| Formula | Space group | Functional | Result |
|---|---|---|---|
| Rb3Sr2BiO6 | C2/m | r2SCAN | magnitude of the Bi quadrupole coupling constant 49.5 MHz; position of the highest-frequency peak in the bismuth NQR spectrum 8.22 MHz |
| Hf2ZrN | Pnna | r2SCAN | magnitude of the Zr quadrupole coupling constant 38.2 MHz; position of the highest-frequency peak in the zirconium NQR spectrum 10.8 MHz; principal component of the electric field gradient at the nitrogen site -0.39 ×10²¹ V/m²; N quadrupolar asymmetry parameter η_Q 0.03; magnitude of the N quadrupole coupling constant 0.194 MHz; position of the highest-frequency peak in the nitrogen NQR spectrum 0.147 MHz |
| SrPdRuO6 | P312 | r2SCAN | magnitude of the Ru quadrupole coupling constant 70.4 MHz; position of the highest-frequency peak in the ruthenium NQR spectrum 19.4 MHz; principal component of the electric field gradient at the oxygen site -8.20 ×10²¹ V/m²; O quadrupolar asymmetry parameter η_Q 0.81; magnitude of the O quadrupole coupling constant 5.08 MHz; position of the highest-frequency peak in the oxygen NQR spectrum 1.39 MHz |
| Cs2Sr(CO3)2 | R-3m | r2SCAN | magnitude of the O quadrupole coupling constant 7.63 MHz; position of the highest-frequency peak in the oxygen NQR spectrum 2.02 MHz |
| Co(VO)2(PO4)2 | P2_1/c | r2SCAN+U | magnitude of the V quadrupole coupling constant 8.44 MHz; position of the highest-frequency peak in the vanadium NQR spectrum 1.80 MHz; principal component of the electric field gradient at the phosphorus site -1.46 ×10²¹ V/m²; P quadrupolar asymmetry parameter η_Q 0.77 |
| Y5AlS4 | I4/m | r2SCAN | magnitude of the S quadrupole coupling constant 1.32 MHz; position of the highest-frequency peak in the sulfur NQR spectrum 0.731 MHz |
| NaICl4 | C2/c | r2SCAN+rVV10 | magnitude of the I quadrupole coupling constant 2966 MHz; position of the highest-frequency peak in the iodine NQR spectrum 890 MHz |
| ScRuCu2 | P4/mmm | r2SCAN | magnitude of the Ru quadrupole coupling constant 49.2 MHz; position of the highest-frequency peak in the ruthenium NQR spectrum 14.7 MHz; principal component of the electric field gradient at the copper site 4.53 ×10²¹ V/m²; Cu quadrupolar asymmetry parameter η_Q 0.54; magnitude of the Cu quadrupole coupling constant 24.1 MHz; position of the highest-frequency peak in the copper NQR spectrum 12.6 MHz |
| V4GaAsN2 | P-6m2 | r2SCAN | magnitude of the As quadrupole coupling constant 89.1 MHz; position of the highest-frequency peak in the arsenic NQR spectrum 44.6 MHz; principal component of the electric field gradient at the nitrogen site 0.10 ×10²¹ V/m²; N quadrupolar asymmetry parameter η_Q 0.00; magnitude of the N quadrupole coupling constant 0.048 MHz; position of the highest-frequency peak in the nitrogen NQR spectrum 0.036 MHz |
| Zr4Fe7Ge6 | Im-3m | r2SCAN | magnitude of the Ge quadrupole coupling constant 32.8 MHz; position of the highest-frequency peak in the germanium NQR spectrum 5.46 MHz |
| SmOBr | P4/nmm | r2SCAN+rVV10 | magnitude of the Br quadrupole coupling constant 46.4 MHz; position of the highest-frequency peak in the bromine NQR spectrum 23.2 MHz |
| Rb2CrH5 | P4/mmm | r2SCAN | magnitude of the Cr quadrupole coupling constant 34.0 MHz; position of the highest-frequency peak in the chromium NQR spectrum 17.0 MHz |
| GeH3Cl | Cmc21 | r2SCAN+rVV10 | magnitude of the Cl quadrupole coupling constant 38.6 MHz; position of the highest-frequency peak in the chlorine NQR spectrum 19.4 MHz |
| La2Pt4Ga3As | P-4m2 | r2SCAN | magnitude of the As quadrupole coupling constant 46.1 MHz; position of the highest-frequency peak in the arsenic NQR spectrum 23.0 MHz |
| GdYb2VO6 | C2/m | r2SCAN+U | magnitude of the V quadrupole coupling constant 11.5 MHz; position of the highest-frequency peak in the vanadium NQR spectrum 2.46 MHz |
| RuIr2Ga4 | I4/mmm | r2SCAN | magnitude of the Ga quadrupole coupling constant 39.0 MHz; position of the highest-frequency peak in the gallium NQR spectrum 19.5 MHz |